{"compound": "outward diffusion of N at the Rh(111) surface", "system": "1.8 N atoms/nm², from its most stable site 2.15 to 4.3 Å deep to that up to 2.15 Å deep", "method": "BEEF-vdW + harmonic transition-state theory on rescaled rev-vdW-DF2 geometries and vibrations", "common logarithm of the first-order rate constant (s⁻¹) at 200 °C": -4.2, "common logarithm of the first-order rate constant (s⁻¹) at 300 °C": -1.2, "common logarithm of the first-order rate constant (s⁻¹) at 400 °C": 0.9}
{"compound": "inward diffusion of N at the Ir(111) surface", "system": "the most weakly bound atom of an adsorbed layer of 10.3 N atoms/nm² (6 per cell), with the others left on the surface, from its most stable site on the surface to that up to 2.15 Å deep", "method": "BEEF-vdW + harmonic transition-state theory on rescaled rev-vdW-DF2 geometries and vibrations", "remark": "not checked against measurements; metastable, as a structure with two adatoms bonded lies lower", "common logarithm of the first-order rate constant (s⁻¹) at 200 °C": -14.4, "common logarithm of the first-order rate constant (s⁻¹) at 300 °C": -9.7, "common logarithm of the first-order rate constant (s⁻¹) at 400 °C": -6.3}